Simulation summary

Compound, Space group, Case, Functional, Density of electronic states g(E) within roughly 0.4 eV on either side of the Fermi level [states/eV per atom]
MoZrS2Te2, No. 156, "point defect V(S)⁰ (next to 3 Mo), 24-atom cell", hybrid DFT (HSE06), 0.315
NiAs-type ScTe, P63/mmc, "Mg substituting for Sc, 25% Mg", SCAN, 0.635